First-principles data

r²SCAN+rVV10 gives diffusion of the Sc vacancy along the coincidence interface of Al3Sc(111) with two sheets of graphene (cell matching 3:16, misorientation 30°, strain on graphene 1.8%/1.8%) (remark: the same calculation in r2SCAN missed its lab check; an idealized interface) a segregation energy from the same defect in bulk Al3Sc (negative if bound) of 0.00 eV. RPBE gives diffusion of the Al self-interstitial along the Σ11 (113)[1-10] symmetric tilt grain boundary in L12 Al3Sc (remark: not checked against measurements) a segregation energy from the same defect in bulk Al3Sc (negative if bound) of -1.47 eV.